Calculated properties

| compound | system | theory | remark | result |
|---|---|---|---|---|
| Si(001)-(2×1):H surface, apart from the reacting sites | reaction SiH3* + H* → SiH2* + H2(g) (elimination from an adsorbed fragment; the group's H leaves with the other site's H) at the two atoms of one dimer (Si-SiH3 and Si-H), 2.36 nm² surface cell | rev-vdW-DF2//r²SCAN+rVV10 | not checked against measurements; its electronic state is in doubt; the path's product lies well above the lowest | energy change of reaction, final state = separated products 2.64 eV; desorption energy of the gas-phase product 0.04 eV |
| the reaction Si3H8* + Br* → SiH3SiH2SiH2* + HBr* on Si-terminated C54-TiSi2(111) | - | optB88-vdW//rev-vdW-DF2 | not checked against measurements | reaction energy relative to isolated adsorbed species, without coadsorbate interactions 0.83 eV |
| Mo(110) with 0.9 Cl per nm² on its terrace | etch step *MoCl2 + *Cl → MoCl3(g) (the Mo is an adatom, and takes Cl from the terrace), 1.12 nm² cell | r²SCAN+rVV10 | not checked against measurements; other bonds change too; the open-shell product is less sure | ΔE_rxn including desorption of the products 6.01 eV; desorption energy of the volatile product 5.36 eV; ΔE_des of the volatile product from its most stable adsorbed configuration located 5.28 eV |
| the reaction COOH* → CO2* + H* on Al-terminated RuAl(100) | - | rev-vdW-DF2 | not checked against measurements | reaction energy relative to isolated adsorbed species, without coadsorbate interactions -0.70 eV |